First-principles data

When an H atom (neighbours Ga at 1.64 Å (which has 4 O), Zn at 1.78 Å (3 O); nearest O at 2.79 and 2.82 Å) at an O vacancy holding two H (charge +1; as one H on metal and a hydroxyl; the missing O was bonded to 1 In, 1 Ga and 1 Zn; nearest metals Ga at 1.7 Å, Zn at 2.0 Å, Zn at 2.9 Å, In at 3.0 Å and In at 3.6 Å) in low-density amorphous InGaZnO₄ (5.24 g/cm³) is calculated with LAK on r²SCAN geometries (remark: a learned potential made the glass), the s contribution to the local spin moment in the PAW sphere is 0.002 electrons.